DFT results

Task: estimate the DFT (PBEsol) result for a (010)-oriented ordered PbS₀.₂Te₀.₈ surface (C2/m, #12) (thickness t = 6.7 Å).
Answer: calculated band gap 0.0 eV

Task: estimate the HSE06 hybrid DFT result for the (111) surface of CoPt3 (Pm-3m) (8.8 Å film).
Answer: calculated band gap 0.0 eV

Task: estimate the HSE12 result for a (100)-oriented ordered Hg₀.₆Zn₀.₄Te surface (Imm2, #44) (thickness t = 6.7 Å).
Answer: calculated band gap 2.0 eV

Q: What does HISS give for CuAgCo₂ (I4/mmm, #139)?
A: The calculated band gap is 0.0 eV.

Q: What does r2SCAN meta-GGA give for the (100) surface of AgCuAu2Sn2 (Immm) (4.0 Å film)?
A: The calculated band gap is 0.0 eV.

Q: What does DFT-LDA give for a (100)-oriented Pt₄Fe surface (I4/m, #87) (thickness t = 12.2 Å)?
A: The calculated band gap is 0.0 eV.

Q: What does HISS give for a (112̄0)-oriented Al₄PAsSb₂ surface (P3m1, #156) (thickness t = 8.3 Å)?
A: The calculated band gap is 2.0 eV.

Task: estimate the HSE06 hybrid DFT result for a (110) film of Hf4C3N (about 11 Å thick ({100} on the underlying cubic axes)).
Answer: calculated band gap 0.0 eV

Task: estimate the HSE06 hybrid DFT result for Hf3C2 (R-3m).
Answer: calculated band gap 0.0 eV

Task: estimate the HSE06 hybrid DFT result for WV₂ (P3̄m1, #164).
Answer: calculated band gap 0.0 eV

Q: What does HSE06 hybrid DFT give for WAs (Cmcm, #63)?
A: The calculated band gap is 0.0 eV.

Q: What does HSE06 hybrid DFT give for the (010) surface of Ti3AuAl2 (Cmmm) (11.7 Å film)?
A: The calculated band gap is 0.0 eV.